Calculated properties

Rh(CH$_{3}$)(PF$_{3}$)$_{2}$(a) → Rh(PF$_{3}$)$_{2}$(a) + CH$_{3}$(a) on the rhodium (100) surface by harmonic transition-state theory on RPBE//rev-vdW-DF2 (remark: a bond is so stretched that an adsorbate may be little more than its pieces; the barrier may be far too high, as the path may not begin at the reactant's lowest pose) -> log10 of the forward rate coefficient in s⁻¹ at 200 °C 9.7, log10 of the forward rate coefficient in s⁻¹ at 300 °C 10.3, log10 of the forward rate coefficient in s⁻¹ at 400 °C 10.6
reaction Mo(C6H6)(CO)3* + O* → Mo(CO)3* + cyclo[CH(O)CHCHCHCHCH]* on Mo(110) precovered with 9.1 O per nm², cell cross-section 1.75 nm^2 by harmonic transition-state theory on rev-vdW-DF2 (remark: this method missed its lab check on clean surfaces' barriers; the path's real top is probably higher; only an estimate, as no saddle converged; may be too fast, as any rise to the separated fragments isn't counted) -> log10 of the forward rate coefficient in s⁻¹ per surface site at 200 °C, for unit coverages of the reactants -33.3, log10 of the forward rate coefficient in s⁻¹ per surface site at 300 °C, for unit coverages of the reactants -25.2, log10 of the forward rate coefficient in s⁻¹ per surface site at 400 °C, for unit coverages of the reactants -19.5